* La5Ag4Al in P4/mmm, (101) surface, 11.0 Å film: r²SCAN mean NN distance 3.131 Å, film thickness measured between the outermost atomic centers 10.63 Å, minimum interatomic distance 2.952 Å